r2SCAN meta-GGA predicts that intermetallic Th$_{4}$PdPt$_{3}$ (#25) has a L* (CIELAB colour) of 76, a redness (a*) of 1, a colour coordinate b* of 10 and a C* of 10.
r2SCAN+U gives the protactinium niobium vanadium oxide PaNbVO$_{6}$ (#163) a ΔE$_{f}$ of -3.14 eV/atom.
Experiment gives Cr3S4 (C2/m) an ordered moment of 2.3 μB (monoclinic, for Cr, neutron diffraction). r2SCAN meta-GGA gives brezinaite (Cr3S4) (C2/m) a largest local spin moment inside an integration sphere of 3.19 μB.
r2SCAN+rVV10 gives MoVSe$_{2}$S$_{2}$ (#187) a product of resistivity and electron mean free path along the least favourable axis of 646 ×10⁻¹⁶ Ω m² and a transport spin polarisation of 47 %.
r2SCAN+rVV10 shifted to the HSE06 gap gives MgCdTe2 (Pmc21) a refractive index along the a axis at 589 nm of 2.67, a refractive index along the b axis at 589 nm of 2.66 and a refractive index at 589 nm for light polarized along c of 2.68.
r2SCAN meta-GGA gives intermetallic Y$_{12}$Ni$_{6}$Au (#204) a total DOS at the Fermi energy calculated with SOC of 1.07 per eV per atom.
r2SCAN meta-GGA gives the calcium copper germanide Ca$_{2}$Cu$_{2}$Ge (#15) an average Ca Bader charge of 1.32 e, an average Cu Bader charge of -0.69 e and an average Ge Bader charge of -1.26 e.
r2SCAN+rVV10 gives C$_{8}$H$_{6}$Br$_{2}$O$_{4}$ (#14) an energy separation between the two highest valence bands of 0.15 eV.